DFT results

Within DFT-LDA, Ti_V in Ta2V3Co (space group #166) (1 in every 12 substituted) is found to have a mean density of states in a window of roughly ±0.4 eV centred on EF of 1.099 states/eV per atom.
Within DFT (PBEsol), the (001) surface of CoNi4 (space group I4/m) (5.2 Å film) is found to have a work function Φ of 5.0 eV.
Pt_W in wolfram (space group #229) (1 in every 32 substituted) was studied in r2SCAN+SOC (remark: doubtful), where its substitution energy equals 1.0 eV.
Within DFT (PBEsol), V_Si (q = 0) (next to 3 Zn) in La2AuZnSi2 (space group #187) (relative to the pure elements, supercell of 24 atoms) is found to have a defect formation enthalpy ΔHf of 2.5 eV.